DFT results

* gaseous SiCl3(NiPr2), name: trichloro(diisopropylamino)silane: B2GP-PLYP-D3(BJ)//ωB97X-D3(BJ) (remark: not checked against measurements) vertical ionization energy 8.69 eV, adiabatic ionization energy 8.20 eV, adiabatic electron affinity 0.08 eV, anion vertical detachment energy 2.27 eV
* gaseous Se(NCO)2, name: bis(isocyanato)selenium: r2SCAN-D4//ωB97X-D3(BJ) (remark: not checked against measurements) vertical ionization energy 8.98 eV, adiabatic ionization energy 8.59 eV, vertical electron affinity 0.42 eV, adiabatic electron affinity 2.38 eV, anion vertical detachment energy 3.56 eV
* gaseous InH(OH2), name: aquahydridoindium: r2SCAN-D4//ωB97X-D3(BJ) (remark: not checked against measurements) vertical ionization energy 7.53 eV, adiabatic ionization energy 7.08 eV, adiabatic electron affinity (the anion is in loosely held pieces) 0.59 eV, anion vertical detachment energy (the anion is in loosely held pieces) 0.84 eV
* gaseous GeH2(tBu), name: (tert-butyl)dihydridogermanium: PBE0-D3(BJ)//ωB97X-D3(BJ) (remark: not checked against measurements) vertical ionization energy 7.78 eV, adiabatic ionization energy 6.95 eV, vertical electron affinity 0.84 eV, adiabatic electron affinity 1.49 eV, anion vertical detachment energy 1.96 eV